RbUCl4 (#15) | r2SCAN+U | m_e* (DOS) 3.0 mₑ | conduction-band effective DOS at room temperature 1.3e+20 cm⁻³ | ΔE to next CB (same spin) 1.28 eV | separation between the spin-up and spin-down conduction band minima 1.07 eV | m_h* 0.53 mₑ | hole density-of-states effective mass 2.1 mₑ
Ho2Cu2O5 (#33) | r²SCAN | m_e* (DOS) 11 mₑ | conduction-band effective DOS at room temperature 9e+20 cm⁻³ | ΔE to next CB (same spin) 0.00 eV | m_h* 12 mₑ | hole density-of-states effective mass 11 mₑ | valence-band effective DOS at room temperature 9.2e+20 cm⁻³
Na4H3Cl (R-3m) | r²SCAN | m_e* (DOS) 1.4 mₑ | conduction-band effective DOS at room temperature 4.1e+19 cm⁻³ | CB1–CB2 separation 0.62 eV | m_h* 3.6 mₑ | hole density-of-states effective mass 14 mₑ | valence-band effective DOS at room temperature 1.3e+21 cm⁻³
Nd3ReO7 (#63) | r²SCAN | m_e* (DOS) 5.6 mₑ | conduction-band effective DOS at room temperature 3.3e+20 cm⁻³ | ΔE to next CB (same spin) 0.64 eV | m_h* 3.5 mₑ | hole density-of-states effective mass 5.2 mₑ | valence-band effective DOS at room temperature 3e+20 cm⁻³